Within PET-OMat-S (machine-learned potential), neutral antisite Sb on the As sublattice in AsGaIn2Sb2 in Pmn21, #31 (24-site supercell, all Δμ = 0 relative to the elemental phases) is found to have an E_form of 0.31 eV. The (11-20) surface of RbO3Cl in R3m (6.1 Å film) was studied in HSE06@PBE, where its ionization potential equals 7.62 eV. A (001)-oriented surface of C54 titanium digermanide in Fddd, #70 (11.0 Å slab) was studied in r2SCAN (remark: doubtful: it includes the strain energy of another functional's geometry), where its specific surface energy equals 1.66 J/m2. Within rev-vdW-DF2, As3Cl3Mn2P2 in P31m, #157 is found to have a net spin moment of 0.87 μB/atom. A (100)-oriented surface of Al4N5Y in C2/m, #12 (13.0 Å slab) was studied in HSE06, where its ionization potential equals 6.01 eV. Within r2SCAN+D3(BJ), a 2D sheet of cadmium dichloride in P-4m2, #115 (1 ML) is found to have a formation energy per atom of -1.24 eV/atom. Within PBE, a (110)-oriented surface of cubic lutetium dihydride (8.8 Å slab) is found to have an electronic DOS in a window of about ±0.2 eV centered on the Fermi energy of 0.237 states/eV per atom. AlAsGaSb in Cm, #8 was studied in SevenNet-0+D3(BJ) (machine-learned potential), where its formation energy per atom equals -0.24 eV/atom. Within PBEsol, the (100) surface of TiBrCl in P4/nmm (9.2 Å film) (remark: doubtful: it includes the strain energy of another functional's geometry) is found to have a specific surface energy of 0.25 J/m2. Within vdW-DF, a (11-20)-oriented surface of B2NP in R3m, #160 (5.8 Å slab) (remark: doubtful: it includes the strain energy of another functional's geometry) is found to have a specific surface energy of -0.10 J/m2. Within PBEsol, the (111) surface of fluorite-type CoSi2 in Fm-3m (15.3 Å film) is found to have an electronic DOS in a window of about ±0.2 eV centered on the Fermi energy of 0.458 states/eV per atom. The (11-20) surface of Ti4C3N in R-3m (6.0 Å film) was studied in MACE-MPA-0 (machine-learned potential), where its specific surface energy equals 3.24 J/m2.